α-Ga2O3 (R-3c) with Hf on 1.56% of the Ga sites (6.5×10²⁰ cm⁻³), periodic array of neutral dopants, at the undoped r2SCAN lattice, site symmetry 3 / r2SCAN (remark: not checked against measurements) / mean Hf nearest-neighbour bond length 2.057 Å / shortest Hf nearest-neighbor distance 1.991 Å / max. Hf NN distance 2.123 Å / Hf off-centering distance 0.02 Å / mean nearest-neighbour distance at the substitution site in the pristine host 1.999 Å
GaN:Hf (P6₃mc) with [Hf] = 6.1×10²⁰ cm⁻³ (1.39% of Ga sites), periodic array of neutral dopants, at the undoped r2SCAN lattice, site symmetry 3m / r2SCAN (remark: not checked against measurements) / mean Hf nearest-neighbour bond length 2.030 Å / shortest Hf nearest-neighbor distance 2.028 Å / max. Hf NN distance 2.035 Å / Hf off-centering distance 0.05 Å / mean nearest-neighbour distance at the substitution site in the pristine host 1.948 Å